DFT results

Calculations on Ru on C's site in 3C-SiC (F-43m) (neutral) with HSE06 (partly with r²SCAN force constants) + T-matrix (remark: not checked against measurements; from a small supercell, whose images affect the defect strongly) yield a first (lowest) phonon-scattering resonance frequency, from phase shifts, whether sharp or broad of 3.0 THz.
With r²SCAN + T-matrix, we obtain for substitutional Nb on the In site (Nb(In)) in InP (q = +2) (remark: not checked against measurements; the defect's scattering is probably a little low; a charged defect's resonance can depend on the cell's size) a first (lowest) phonon-scattering resonance frequency, from phase shifts, whether sharp or broad of 2.9 THz.